Computed values

| formula | symmetry | system | method | remark | result |
|---|---|---|---|---|---|
| SiGe (F-43m) with Sb replacing 0.926% of the Si atoms (2.2×10²⁰ cm⁻³) | - | ordered alloy supercell, periodic charge-neutral doping, pristine r2SCAN lattice constants, SOC not included | TASK on r2SCAN geometries | not checked against measurements | change in VBM energy due to doping, with the host atom cores as reference -0.013 eV; fraction of spectral weight preserved at the valence band edge 100 %; proportion of the VBM wavefunction residing on Sb 0.7 %; doping-induced conduction band edge shift (aligned at the host cores) -0.028 eV; unfolded weight at the conduction band edge E_c 99 %; projection of the CBM state onto Sb 1.8 % |
| beta-Ga2O3 | C2/m | interstitial N, charge +1, spin 1, about Cs symmetry, nucleus: O with 3 Ga at 1.84 to 1.94 Å, 3.4 Å from the atom with the most spin, mean of 2 alike | DD-PBE0 on HSE06 geometries | - | ¹⁷O A_iso -3.90 MHz; electron–nuclear dipolar coupling constant T for ¹⁷O (A∥ = A_iso + 2T) -1.34 MHz; electric quadrupole interaction constant eQV_zz/h of O-17 5.78 MHz; integrated spin magnetization in the atom's Voronoi volume 0.013 electrons |
| otherwise H-passivated Si(001)-(2 × 1) surface | - | reaction AlCl3(g) → AlCl2* + Cl* (dissociative adsorption) at the two atoms of one dimer (bare Si and bare Si), 2.36 nm² supercell | transition-state theory on HSE06-D3(BJ)//r2SCAN+rVV10 | r2SCAN+rVV10 missed its lab check on barriers; the saddle may be that of another motion | log10 surface reaction rate constant (s⁻¹, from the adsorbed state, 400 °C) 11.4; log10 surface reaction rate constant (s⁻¹, from the adsorbed state, 600 °C) 11.6; log10 surface reaction rate constant (s⁻¹, from the adsorbed state, 800 °C) 11.8; log10 surface reaction rate constant (s⁻¹, from the adsorbed state, 1000 °C) 11.9 |
| bare TiN(100) | - | reaction Mo(NMe2)4 → C8H23MoN4* + H* (by C-H scission, on the surface's metal atoms; Mo(NMe2)4 = tetrakis(dimethylamido)molybdenum) at a full inhibitor layer of aniline (bound by aniline → C6H6N* + ½ H2; 4.5 per nm²), less one molecule per cell,, 1.78 nm² cell | optB88-vdW//r2SCAN+rVV10 | not checked against measurements; other bonds change too | energy change of reaction from isolated reactants to adsorbed products 0.22 eV |
| polar orthorhombic (Pca21) ZrO₂ with Be on 9.38% of the cation sites and compensating vacancies on 4.69% of the O sites | - | σ = 0, Zr₂₉Be₃O₆₁ SQS (one configuration), monodomain, direction 1 = longest axis, direction 3 = +P defined from the fluorite structure | r2SCAN | not checked against measurements; a more distorted form of the stress-free polar phase is lower | second-order elastic constant C44 64 GPa; second-order elastic constant C55 64 GPa; second-order elastic constant C66 81 GPa |
| lanthanum sesquioxide | #164 | A-type structure, in shear on (0001) along [-12-10], other stresses relaxed | r2SCAN | the indices depend on the axes' setting, which may be turned 180° about c from the usual one | shear stress (true) at 21% applied shear strain 5.04 GPa |
| CH₃C(CH₂)(CH₃)N* → CH₃C(CH₃)N* + CH₂* on Si-terminated TaSi₂(10-12) | - | - | RPBE//rev-vdW-DF2 | not checked against measurements; the surface itself rearranges | Δ_rE for separately adsorbed species 0.13 eV |
| the reaction Ru(Me-amd)2(CO)2* + O* → Ru(Me-amd)2(CO)* + CO2* on Ru(10-15) | - | Me-amd: N,N'-dimethylacetamidinate | harmonic transition-state theory on rev-vdW-DF2 | this method missed its lab check on barriers; only an estimate, as no saddle converged | log10 k_fwd (s⁻¹ per site, unit coverages) at 200 °C -7.9; log10 k_fwd (s⁻¹ per site, unit coverages) at 300 °C -4.0; log10 k_fwd (s⁻¹ per site, unit coverages) at 400 °C -1.3; log10 of the reverse rate coefficient in s⁻¹ per surface site at 300 °C, for unit coverages of the reacting species -6.0 |
| the reaction Co(acac)2(g) + 2 SiH3CH3(g) → CoSi2(s) + 4 C2H2(g) + 4 CO(g) + 9 H2(g) | - | acac: acetylacetonate | RPBE//rev-vdW-DF2 | this method missed its lab check, putting depositions too far uphill | reaction energy without zero-point or thermal corrections 14.06 eV; reaction free energy ΔG(T = 200 °C, p_i = 1 bar for each gas) 2.99 eV; reaction free energy ΔG(T = 300 °C, p_i = 1 bar for each gas) 1.09 eV; reaction free energy ΔG(T = 400 °C, p_i = 1 bar for each gas) -0.84 eV |
| gas-phase reaction WCl4 → WCl3 + Cl | - | - | a collision-limit estimate on PBE0-D3(BJ) | not checked against measurements | upper-bound log10 k(p→∞) at 200 °C, with k in s⁻¹ -23.6; upper-bound log10 k(p→∞) at 300 °C, with k in s⁻¹ -16.5; upper-bound log10 k(p→∞) at 400 °C, with k in s⁻¹ -11.5 |
| wurtzite AlN | P63mc | Si on Al's site | DD-RSH-CAM | this method missed its lab check | (+1/-1) level relative to the valence band maximum 6.22 eV; (+1/-1) level's depth below the conduction band minimum 0.17 eV |
| aqueous conversion of [Ce(HO2)(H2O)7]³⁺ (tricapped trigonal prismatic, singlet, ligand bound by 1 O and 1 OH, protonated at coordinated O) to [Ce(HO2)(H2O)8]³⁺ (bicapped square antiprismatic, singlet, ligand bound by 1 O and 1 OH, protonated at coordinated O) | - | balanced by liquid water; ligand, in any protonation state: peroxide | ωB97M-V/SMD//B3LYP-D4 with 12 explicit outer waters and a learned potential's vibrations | not checked against measurements; unsure by about 10 kJ/mol | ΔG⦵ at 25 °C 13.0 kJ mol⁻¹ |
| the reaction Ta(HI)(NH)* → Ta(NH)* + HI* on N-terminated ε-TaN(10-11) | - | - | rev-vdW-DF2 | this method puts whole depositions too far uphill | Δ_rE for separately adsorbed species -0.24 eV |
| amorphous oxide of In and Zn in the atomic ratio 5:1 | - | O atom (of a hydroxyl; neighbours In at 2.26 Å (which has 6 O), In at 2.32 Å (5 O), In at 2.41 Å (6 O); H at 0.990 Å; 0.99 Å from the defect) at interstitial H (charge +1; as a hydroxyl; nearest metals In at 2.6 Å, In at 2.7 Å, In at 2.9 Å, In at 3.0 Å and In at 3.2 Å) | HSE06 on r2SCAN geometries | such values missed their lab check; a learned potential made the glass; the sign means little, as η is near 1 | nuclear quadrupole coupling constant C_Q of ¹⁷O -4.69 MHz; EFG asymmetry parameter η 0.97 |
| ZrO₂ with the monoclinic P21/c structure, Dy acceptors on 6.25% of the cation sublattice, O-site vacancies (1.56%) providing charge compensation | - | cell and ions relaxed to zero stress, single Zr₃₀Dy₂O₆₃ SQS cell | r2SCAN+rVV10 | - | monoclinic angle 99.1 °; cell volume normalised by the number of cation sites 35.54 Å³ |
| gaseous InMe2(NSi2H6)⁻ | - | doublet, anion of: (disilylamido)dimethylindium | ωB97X-D3(BJ) | - | zero-point vibrational energy 3.430 eV |
| polar orthorhombic (Pca21) Hf₀.₅Zr₀.₅O₂ with Fe on 12.5% of the cation sites and compensating vacancies on 3.12% of the O sites | - | zero stress, single Hf₁₄Zr₁₄Fe₄O₆₂ SQS, homogeneous polarization switching via Pbcm, O ions crossing the cation planes | HSE06 on r2SCAN+rVV10 geometries | not checked against measurements; includes an atom's hop to another site; an electronic state is unsure | ferroelectric switching barrier 155.6 meV per formula unit |
| aqueous reaction of HF with the hydrogen-terminated Si10 cage that cleaves the Si(OH)₂-Si bond at an edge site representing the (100) surface | - | microsolvated by 3 extra waters, 1 mol/L etchant, associative route | r2SCAN-D4/SMD//B3LYP-D4 | this method missed its lab check | Gibbs free energy of the reactant complex relative to the separated reactants at 25 °C 10.4 kJ mol⁻¹; ΔG_TS1 vs. isolated reactants (Si–F bond making plus 2 H transfers, T = 25 °C) 49.7 kJ mol⁻¹; ΔG(INT1, adduct) at 25 °C relative to separated reactants 47.4 kJ mol⁻¹; G_rel of intermediate 2 after bond scission and attachment of a new group to the center (25 °C, reference: separated reactants) 36.7 kJ mol⁻¹; G_rel of the 3rd TS (2 H transfers, T = 25 °C, separated reactants as reference) 30.4 kJ mol⁻¹; ΔG of the product complex vs. separated reactants (25 °C) -84.2 kJ mol⁻¹ |
| gaseous CoCp(N2) | - | name: (cyclopentadienyl)(dinitrogen)cobalt | ωB97M-V without VV10//ωB97X-D3(BJ) | not checked against measurements | mean static electronic polarisability 14.7 Å³ |
| amorphous In-Ga oxide (In:Ga = 1:1) | - | In atom (bonded to 5 O; 3.58 Å from the defect) at interstitial H (charge -1; as a hydroxyl; nearest metals Ga at 2.4 Å, In at 2.6 Å, In at 2.7 Å, Ga at 2.8 Å and Ga at 2.9 Å) | r2SCAN | such values missed their lab check, which had only other elements; a learned potential made the glass; the structure isn't a minimum in HSE06; metals trap two of the electrons, and in HSE06 such forms are almost never as stable as charge +1; includes a lasting rearrangement of the glass | ¹¹⁵In quadrupolar coupling constant C_Q 240 MHz; EFG asymmetry parameter η 0.36 |
| SiMe2(NMe2)2 adsorbed on bare α-Al2O3(0001) | - | coverage 0.73 per nm², reacted: split into SiC4H12N (on Al and O) and C2H6N (on Al), 1 Si-N bond opened | RPBE-D3//r2SCAN+rVV10 | not checked against measurements; other products may be lower | adsorption energy of the reacted state relative to the gas-phase molecule (negative if exothermic) -2.53 eV |
| gaseous RhF2(NH2) | - | name: amidodifluororhodium | ωB97M-V without VV10//ωB97X-D3(BJ) | not checked against measurements; a ground state's spin is unsure | mean static electronic polarisability 7.00 Å³ |
| Pd at the bcc Mo Σ3(110) twist grain boundary | - | 1 solute atom per 0.84 nm² | r2SCAN | not checked against measurements | surface segregation energy from a substitutional site in bulk Mo, solute left at its as-cleaved site (negative if bound) -1.22 eV |
| interstitial boron just below the rhodium (111) surface | - | B in its lowest-energy position at depths up to 2.15 Å, 1.8 atoms nm⁻² | rev-vdW-DF2 | - | height of the boron atom over the uppermost atoms of the pristine surface -0.89 angstrom; shortest B–Rh distance 2.02 angstrom; Bader charge on B 0.35 e |
| splitting of the silicon model compound SiF₃-SiH₃ at the Si-Si bond by the OH⁻ anion in water | - | microsolvated by 3 extra waters, 1 mol/L etchant, associative route | ωB97M-V/C-PCM//B3LYP-D4 | this method missed its lab check; no saddle was found, so a constrained structure stands in for it | ΔG‡(TS1) vs. separated reactants (Si–O formation, 25 °C) 44.5 kJ mol⁻¹ |
| the gas-phase reaction BCl2(NiPr2) → BHCl2 + iPrN=CMe2 | - | - | ωB97M-V//PBE0-D3(BJ) in PySCF | not checked against measurements | ΔH‡ (298 K), one step 203.7 kJ mol⁻¹ |
| pristine Mo(110) compared to a-SiO₂ with a surface OH density of 4.1 per nm² | - | initial uptake of HfCl4 after the inhibitor aniline (100 Pa; a layer with a one-molecule gap in each cell wherever it stays), under 10 Pa of precursor | transition-state theory on optB88-vdW//r2SCAN+rVV10 (no better than guessing on published processes) | r2SCAN+rVV10 missed its lab check on sticking probabilities; first steps on ideal surfaces, not a film's selectivity; one patch of a glass that a learned potential made; the slab has a lower form; this approach missed its lab check on selectivity; uptake on Mo(110) may be too high | log10(R_Mo(110)/R_SiO₂) for uptake at 150 °C 0.0; log10(R_Mo(110)/R_SiO₂) for uptake at 250 °C 0.0; log10(R_Mo(110)/R_SiO₂) for uptake at 350 °C 0.1 |
| La-incorporated HfO₂/SiO₂ on Si(001) | - | O atom (bonded to 2 Si at 1.65 to 1.68 Å with an angle of 131°; 3.2 Å from the defect's centre; 1.4 Å into the amorphous SiO2 from the Si/SiO2 interface at the channel's upper face) at a Si dangling bond (backed by three Si) (charge 0; spin moment 1 μB; 0.7 Å into the Si from the Si/SiO2 interface at the channel's upper face) in a stack | HSE06 ΔSCF | atoms' shifts narrowly missed their lab check; one small model of the interface; the mean of any spin-split line | O 1s binding energy shift with respect to the average peak position within the amorphous SiO₂ on top of the channel without the defect -0.90 eV |
| CuAl | C2/m | Cu vacancy, the 4i Cu site whose nearest neighbor is Al at 2.38 Å, cell with β = 125° | PBEsol + defect scattering theory | not checked against measurements | average residual resistivity per at.% over crystal directions, dilute limit 3.12 μΩ cm per at.% |
| amorphous InGaZnO4 (cooled at 270 K/ps) | - | O atom (bonded to 1 In, 1 Ga and 2 Zn; to 1 In, 1 Ga and 1 Zn without the defect; 3.12 Å from the defect) at an O vacancy holding one H (charge -1; as H on metal; the missing O was bonded to 2 In and 2 Zn; nearest metals Zn at 1.9 Å, In at 2.0 Å, In at 2.5 Å, Zn at 2.8 Å and In at 3.5 Å) | HSE06 on r2SCAN geometries | such values missed their lab check; a learned potential made the glass; metals trap two of the electrons, and in HSE06 such forms are almost never as stable as charge +1; includes a lasting rearrangement of the glass | nuclear quadrupole coupling constant C_Q of ¹⁷O 2.76 MHz |
| V_O + H near the interface of a-HfO₂ on a-InGaZnO₄ | - | 1.0 Å into the a-InGaZnO₄ from interface 1 | HISS | one site in one model; one charge is only metastable; the passivant doesn't stay bonded at the defect; includes a wider rearrangement of the stack; the same calculation in HSE06 missed its lab check | (+3/+2) charge transition level above the a-InGaZnO₄ VBM 5.15 eV |
| elementary step Al(N(CH₃)₂)(acac)_ad → Al(acac)_ad + N(CH₃)₂_ad on the Al/Ni-terminated (110) face of NiAl | - | acac: acetylacetonate | optB88-vdW//rev-vdW-DF2 | the same calculation in rev-vdW-DF2 missed its lab check | E_TS − E_IS, with the adsorbed reactant as initial state 1.24 eV |